SmPd2Ga [Pnma] by r²SCAN => volumetric mass density 9.60 g cm⁻³, signed distance to the hull of all other phases (positive above) -19 meV atom⁻¹, total DOS at the Fermi energy 0.48 per eV per atom
GeAs2Te4 [R-3m] by r2SCAN+D4 => volumetric mass density 6.29 g cm⁻³, signed distance to the hull of all other phases (positive above) 32 meV atom⁻¹; vs experiment: density = 6.26 g/cm³ (trigonal, X-ray density)